Calculated properties

[PBEsol ΔSCF on r2SCAN+rVV10 geometries] amorphous SiO2 with 4.1 Si-CH3 per nm², C atom (bonded to 3 H and C; C-C 1.51 Å) of intact adsorbed AlMe2(OiPr), coverage 0.69 per nm² (remark: its lab check passed, but had no case like this; one small patch, and a learned potential made the glass): C 1s core ionization energy (relative to the vacuum level of the surface with no adsorbate, calibrated using one experimental peak) = 290.11 eV